Calculated properties

Rb$_{2}$As$_{2}$Cl$_{3}$F$_{5}$ [P1] by WC (remark: doubtful: it includes the strain energy of another functional's geometry) → alloy formation enthalpy from the C2 parent compounds RbAsF$_{4}$ and RbAsCl$_{4}$ 0.982 meV/atom